Calculated properties

Mg2Sc2Pd [I4/mmm] | HISS | lowest optical phonon at the zone centre (negative if imaginary) 85.42 cm⁻¹
CdI2-type hafnium diselenide | rVV10 | lowest optical phonon at the zone centre (negative if imaginary) 86.29 cm⁻¹
CaMg5Se6 [C2/m], +1% biaxial strain in the (100) plane, other dimensions held | r2SCAN | lowest optical phonon at the zone centre (negative if imaginary) 88.29 cm⁻¹ | mean electronic relative permittivity 5.687 | long-wavelength refractive index (mean over directions) 2.385
B5N2P2As [I-4m2], at 2.5 GPa | GFN1-xTB (tight binding) | lowest optical phonon at the zone centre (negative if imaginary) 166.8 cm⁻¹
MgHg2S3 [Cc], uniaxial strain ∥ [010]: +1.2% | MACE-MPA-0 (machine-learned potential) | lowest optical phonon at the zone centre (negative if imaginary) 26.93 cm⁻¹
VMo2W3 [P4/mmm] | MACE-MPA-0 (machine-learned potential) | lowest optical phonon at the zone centre (negative if imaginary) 90.03 cm⁻¹
SrPt2Cd3 [P6/mmm] | r2SCAN | lowest optical phonon at the zone centre (negative if imaginary) 56.64 cm⁻¹
Sc2Te2Se [Cc] | PBEsol | lowest optical phonon at the zone centre (negative if imaginary) 54.52 cm⁻¹